TASK run on Cl6 Cs2 Li1 Rh1 [P-3m1, No. 164], S_Cl, 1 in 18 finished: net spin magnetization integrated over the cell = 1 μB, max. atomic spin moment ms = 0.457 μB
PBEsol run on Al1 Mn1 [P4/mmm, No. 123], Ga_Al, 10% Ga finished: cell length a = 2.721 Å, unit-cell edge length c = 3.441 Å, mean dopant-site bond length (CN = 12) = 2.628 Å, relative change in volume per atom = -0.066 %
optB88-vdW run on Al2 C2 Cr3 Ta1 [P3m1, No. 156], V_C^0 (next to 3 Cr and 3 Ta), 32-atom cell, from the pure elements (remark: doubtful: it includes the strain energy of another functional's geometry) finished: formation enthalpy = 1.2 eV
r²SCAN run on Au2 Ca1 Ga2 Sr1 [P-3m1, No. 164], (11-20) surface plane, 9.1 Å film finished: electron work function = 3.3 eV
HSE06 run on Bi1 Mg2 Pd1 [P4/mmm, No. 123] finished: density of states within about 0.2 eV of the Fermi energy = 0.333 states/eV per atom
HSE06 run on Rh6NiAl5 [Cmmm] finished: density of states within about 0.4 eV of the Fermi energy = 0.135 states/eV per atom, spin polarisation near the Fermi level = -10.06 %, max. atomic spin moment ms = 1.421 μB
PBEsol run on Ba2 Bi1 Fe1 O6 [Fm-3m, No. 225] (remark: not the ground state) finished: computed bandgap = 0.0 eV
HSE06 run on hexagonal ZrO, (10-11) surface plane, 10.4 Å film (remark: doubtful: it includes the strain energy of another functional's geometry) finished: surface energy σ = 1.6 J/m²
PET-OMat-S (machine-learned potential) run on Co1 Sc4 [I4/m, No. 87], (101) surface plane, 11.9 Å film finished: surface energy σ = 1.3 J/m²
HSE06 run on Al2 Pd1 Pt8 [C2/m, No. 12], (001) surface plane, 17.8 Å film (remark: doubtful: it includes the strain energy of another functional's geometry) finished: surface energy σ = 2.0 J/m²
r²SCAN run on Hf1 Mo1 Nb2 [P4/mmm, No. 123], (110) surface plane, 6.8 Å film finished: density of states within about 0.2 eV of the Fermi energy = 1.087 states/eV per atom
r²SCAN run on Co3 Ga1 Sc2 [R-3m, No. 166], O_i^0, 24-atom cell finished: largest displacement magnitude among host-lattice atoms = 0.333 Å
MS0 run on Ba1 S3 Sn1 [Pnma, No. 62], (001) surface plane, 21.8 Å film finished: conduction band minimum below the vacuum level = 3.6 eV
BEEF-vdW run on Au1 Mn4 Rh3 Sb4 [P-43m, No. 215] finished: magnetic moment per atom = 1.3 μB/atom
rev-vdW-DF2 run on As5 Sb3 Se12 [Pm, No. 6] finished: average volume per atom = 26 A^3/atom
HISS run on Ge3 Ni2 Zr2 [Cmcm, No. 63] finished: computed bandgap = 0.0 eV